Simulation summary

Task: estimate the LDA on r²SCAN+rVV10 geometries result for a free-standing (101) film of 4 cation layers cut from anatase (I41/amd) TiO2 (2×1 cell, with 2 HF taken up on each face per 39 Å² cell) (remark: not checked against measurements; sensitive to the arrangement of H).
Answer: magnitude of the vacuum potential step across the slab 0.00 eV

Q: What does r²SCAN+rVV10 give for lone Sn atom on a substrate-free h-BN monolayer having a single vacancy at an B site (remark: this method missed its lab check)?
A: The binding strength at the deepest site, measured from the isolated atom (positive if bound) is 7.55 eV, the energy at the most stable site relative to bulk Sn is -4.16 eV and the lowest-energy-site energy with respect to an adatom on the pristine monolayer is -6.99 eV.

Task: estimate the r²SCAN molecular dynamics result for one impact of a neutral 8 eV He atom on pristine W(100) (incident along the normal, on a line that passes 1.86 Å from W at the top and 1.91 Å from W at the top, slab at 0 K) (remark: one trajectory, not a mean).
Answer: kinetic energy of the retained atoms at the end of the 127 fs run 0.65 eV, ΔE_pot at end of run (127 fs) 0.50 eV and E_diss (damping into the surrounding solid, end of the 127 fs run) 0.06 eV

Task: estimate the LAK on r²SCAN geometries result for an H atom (neighbours In at 1.74 Å (which has 5 O), In at 2.00 Å (6 O); nearest O at 2.13 and 2.57 Å) at interstitial H (charge -1; as H on metal; nearest metals In at 1.7 Å, In at 2.0 Å, Ga at 2.6 Å, Ga at 2.7 Å and Ga at 3.5 Å) in a-InGaZnO (In:Ga:Zn = 3:2:1) (remark: such values missed their lab check, which had only other elements; a learned potential made the glass; usually not the lowest form at this charge).
Answer: C_Q (e²qQ/h) of ²H 0.068 MHz and asymmetry parameter of the nuclear quadrupole interaction 0.34

Task: estimate the r²SCAN ΔSCF on r²SCAN+rVV10 geometries result for a C atom (bonded to 3 H and Al; one of 2 alike) of intact adsorbed AlHMe2 on amorphous SiO2 with 4.1 OH per nm² (coverage 0.69 per nm²) (remark: not checked against measurements; one small patch, and a learned potential made the glass; the surface is metastable, as it has a lower form; at best metastable, as a reacted form is lower).
Answer: core-level C 1s binding-energy shift (relative to C bonded to 3 H and Al in gaseous AlHMe2) -1.31 eV, initial-state part of the C 1s shift (relative to C bonded to 3 H and Al in gaseous AlHMe2) -0.73 eV and final-state (screening) part of the C 1s shift (relative to C bonded to 3 H and Al in gaseous AlHMe2) -0.58 eV

Q: What does LDA on r²SCAN+rVV10 geometries give for Ga in place of Zn at the 180° domain wall on (11-20) in wurtzite ZnO (the armchair inversion boundary, charge +1, one defect per 116 Å² of wall, wall moving held flat) (remark: not checked against measurements)?
A: The intrinsic domain-wall motion barrier (no defect) for the same wall area is 1.039 eV.

Q: What does r2SCAN give for off-center substitutional Cl at the Al site in HfAl [Cmcm] (remark: not checked against measurements)?
A: The formation energy relative to the most stable Cl site in the extreme Hf-rich limit, where a native defect has zero formation energy is 0.00 eV, the formation energy relative to the most stable Cl site in the extreme Al-rich limit, where a native defect has zero formation energy is 0.00 eV and the formation energy relative to the most stable Cl site, at the midpoint of the chemical potential range is 0.00 eV.

Task: estimate the r²SCAN+rVV10 on rescaled rev-vdW-DF2 geometries result for one S solute atom at a top-plane substitutional site of the Rh(211) stepped surface (remark: the same calculation in rev-vdW-DF2 missed its lab check on pure metals; the slab may have a lower magnetic state; reference state: run without spin, though it may be magnetic).
Answer: solute segregation energy (zero at the corresponding site 4.5 Å deep, negative where this site is more stable) -3.24 eV

Q: What does binary-encounter-Bethe (BEB) theory on Hartree-Fock orbitals with an ωB97M-V threshold give for gaseous InMe2(vinyl) (name: dimethyl(vinyl)indium) (remark: not checked against measurements)?
A: The total electron-impact ionization cross section at the peak is 15.2 Å² and the electron impact energy at maximum σ_ion is 73 eV.

Q: What does ωB97M-V//ωB97X-D3(BJ) give for the gas-phase dissociative electron attachment e⁻ + CdMe → Cd + CH3⁻ (remark: not checked against measurements)?
A: The thermochemical threshold E_th(0 K) is 0.41 eV.

Q: What does rev-vdW-DF2 give for layer of Zn adatoms on the (111) surface of Ir (A = 1.03 nm²) (remark: not checked against measurements)?
A: The ΔE_ads per adsorbate (mean, 1.0 nm^-2, negative = exothermic) is -1.74 eV, the ΔE_ads per adsorbate (mean, 15.5 nm^-2, negative = exothermic) is -1.92 eV and the ΔE_ads per adsorbate (mean, 18.4 nm^-2, negative = exothermic) is -1.62 eV.

Task: estimate the PW6B95-D3(BJ)//ωB97X-D3(BJ) result for the gas-phase abstraction BCl3 + SiH3 → BCl2 + SiH3Cl.
Answer: Δ_rH(298 K) 39.3 kJ mol⁻¹

Task: estimate the r2SCAN result for the 13 non-hydroxyl O atoms (those within 4 Å of the defect) at interstitial H (charge +1; as a hydroxyl; nearest metals In at 2.4 Å, Zn at 2.5 Å, Zn at 2.6 Å, In at 2.6 Å and Ga at 2.7 Å) in InGaZnO4 in the amorphous state (remark: not checked against measurements; a learned potential made the glass; without the cell's charged background, about 0.2 eV higher per unit of positive charge).
Answer: average initial-state O 1s BE shift vs. the same atoms in the defect-free cell 0.14 eV

Q: What does PBEsol (partly with r²SCAN force constants) + T-matrix and Boltzmann transport give for Ni_i in magnesium oxide [Fm-3m] (BTE-RTA at 300 K, neutral defect density of 1e20 cm^-3) (remark: the same calculation in r2SCAN missed its lab check; rough, as an atom is too loosely held to be harmonic)?
A: The frequency below which phonons carry 50% of the heat is 7.0 THz and the phonon mean free path Λ corresponding to a normalized cumulative thermal conductivity of 50% is 16 nm.

Task: estimate the HSE06 on r²SCAN+rVV10 geometries result for Mg-Si co-doped h-BN-like GaN (16.7% Mg, 16.7% Si of cation sites), constrained to be planar (0 GPa, Ga32Mg8Si8N48 quasirandom supercell, single configuration) (remark: not checked against measurements).
Answer: VBM position with the wurtzite VBM as zero, anion-aligned 0.21 eV and conduction band edge position relative to the wurtzite conduction band edge, aligned at the anions -0.01 eV

Q: What does r²SCAN+rVV10 give for bis(ethylcyclopentadienyl)ruthenium adsorbed on a full inhibitor layer of acetylacetone (enol) (bound by Hacac + OH* → C5H7O2* + H2O; 2.8 per nm²), less one molecule per cell, on Cu2O(100) with 5.6 bridging OH per nm² (a model of copper's native oxide) (1.43 nm² cell)?
A: The shortest ruthenium–hydrogen distance, from the molecule to the surface is 2.68 Å, the z(Ru, precursor) − z(top heavy atom, undisturbed layer) is 0.4 Å and the net Bader charge of the adsorbed molecule is 0.00 e.